DFT results

Q: What does GW (G0W0 from r2SCAN) give for a lead-on-scandium substitution in K3ScCl6 (space group R-3) (1 in 4)?
A: The calculated widest gap near the Fermi level is 4.042 eV and the calculated gap between filled and empty levels is 2.223 eV.